Calculated properties

compound  case  functional  remark  result
reaction Rh(CH2CHCHCH2)(Cp)* → Rh(Cp)* + CH2CHCHCH2* on Rh(111)  -  optB88-vdW//rev-vdW-DF2  the same calculation in rev-vdW-DF2 missed its lab check; DFT didn't follow the whole path  intrinsic activation energy of the surface step, from the adsorbed reactant 0.53 eV; energy of the activated complex relative to the reactant in the gas phase -2.27 eV
dissociation step cyclo[CH2CHCHCHCHCH]_ads → C6H6_ads + H_ads on the Ir(111) slab  -  optB88-vdW//rev-vdW-DF2  the same calculation in rev-vdW-DF2 missed its lab check  intrinsic activation energy of the surface step, from the adsorbed reactant 0.54 eV
reaction Rh(acac)3* → Rh(CH3C(O)CHC(CH2)O)(acac)2* + H* on Si-terminated MnP-type RhSi(011) (axes b < a < c)  acac: acetylacetonate  optB88-vdW//rev-vdW-DF2  the same calculation in rev-vdW-DF2 missed its lab check; the barrier may be too low, as DFT didn't follow the whole path  intrinsic activation energy of the surface step, from the adsorbed reactant 0.86 eV; energy of the activated complex relative to the reactant in the gas phase -0.99 eV
reaction Al(dmap)(CH3)* → Al(CH3)* + dmap* on Cu(111)  dmap: 1-dimethylamino-2-propoxide  optB88-vdW//rev-vdW-DF2  the same calculation in rev-vdW-DF2 missed its lab check; the saddle has no imaginary mode on a rigid slab; DFT didn't follow the whole path  intrinsic activation energy of the surface step, from the adsorbed reactant 1.57 eV
reaction Al(CH3CH(CH2)CH3)(N(CH3)2)* → Al(CH3CH(CH2)CH3)* + N(CH3)2* on Al/Sc-terminated Al3Sc(111)  -  rev-vdW-DF2  this method missed its lab check  intrinsic activation energy of the surface step, from the adsorbed reactant 0.73 eV
the reaction Ru(cyclo[CCHCHCHCHCH])* → Ru* + cyclo[CCHCHCHCHCH]* on Al-terminated RuAl(100)  -  rev-vdW-DF2  this method missed its lab check; only an estimate, as no saddle converged  intrinsic activation energy of the surface step, from the adsorbed reactant 0.93 eV
*AlHCl → *AlH + *Cl over Ru(0001)  -  optB88-vdW//rev-vdW-DF2  the same calculation in rev-vdW-DF2 missed its lab check  intrinsic activation energy of the surface step, from the adsorbed reactant 0.68 eV
reaction Ta(NH3)Cp(CO)* → TaCp(CO)* + NH3* on N-terminated ε-TaN(10-11)  -  r2SCAN+rVV10//rev-vdW-DF2  the same calculation in rev-vdW-DF2 missed its lab check; the barrier may be far too high, as the path may not begin at the reactant's lowest pose  intrinsic activation energy of the surface step, from the adsorbed reactant 0.64 eV
reaction CHNH* → CH* + NH* on Al-terminated γ-TiAl(110)  -  rev-vdW-DF2  this method missed its lab check  intrinsic activation energy of the surface step, from the adsorbed reactant 0.38 eV
the reaction CH3CCH* → CH3C* + CH* on Al/Ni-terminated NiAl(110)  -  RPBE//rev-vdW-DF2  -  intrinsic activation energy of the surface step, from the adsorbed reactant 1.61 eV; energy of the activated complex relative to the reactant in the gas phase 0.47 eV
(CH3)3CNH2* → (CH3)3CNH* + H* on N/Ti-terminated TiN(100)  -  optB88-vdW//rev-vdW-DF2  the same calculation in rev-vdW-DF2 missed its lab check  intrinsic activation energy of the surface step, from the adsorbed reactant 1.09 eV; energy of the activated complex relative to the reactant in the gas phase -0.11 eV
*CH3C(N)N → *CH3CN + *N over Co(0001)  -  r2SCAN+rVV10//rev-vdW-DF2  the same calculation in rev-vdW-DF2 missed its lab check; the program warned about an electronic state  intrinsic activation energy of the surface step, from the adsorbed reactant 1.06 eV